First-principles data

| formula | case | functional | remark | log10 of the reaction probability per collision from the gas (300 °C, if the layer doesn't block it) |
|---|---|---|---|---|
| the reaction HCOOH* → CHOH* + O* on Mo(110) precovered with 5.3 Br per nm² | 1.12 nm² cell | harmonic transition-state theory on r2SCAN+rVV10//rev-vdW-DF2 | the same calculation in rev-vdW-DF2 missed its lab check on clean surfaces' barriers; the barrier may be too high, as the path starts above the reactants' lowest state; any barrier to entering the layer is left out | 0.0 |
| reaction RuCp2* → Ru(cyclo[CCHCHCHCH])(Cp)* + H* on Ru(0001) precovered with 10.1 O per nm² | lateral cell area: 1.59 nm² | harmonic transition-state theory on r2SCAN+rVV10//rev-vdW-DF2 | the same calculation in rev-vdW-DF2 missed its lab check on clean surfaces' barriers; the barrier may be too low, as DFT didn't follow the whole path; any barrier to entering the layer is left out; may be too fast, as any rise to the separated fragments isn't counted | 0.0 |